With HSE06, we obtain for Sr2BiCl (R-3m) an E_f of -1.57 eV/atom. Calculations on IrPt5Ni3 (P31m) with r2SCAN yield an E_f of -0.07 eV/atom.